La4GaTe2Se (P2/m)
functional: r2SCAN+rVV10
formation energy: -1.7 eV/atom